DFT results

compound  symmetry  theory  remark  lowest ω_opt(Γ) (< 0 if imaginary) [1/cm]
zirconium germanate  P21/m  rigid-ion Morse (force field)  doubtful: it relaxed to a cell whose proportions differ from the given one's by over 8%  69.89